Calculated properties

Formula & Method & RPA energy relative to the other polymorph [meV per atom] \\
\hline
clinopyroxene-type lithium metavanadate & the RPA on two polymorphs (on r2SCAN's orbitals) & 10 \\
WC-type vanadium nitride & the RPA on two polymorphs (on r2SCAN's orbitals) & -183 \\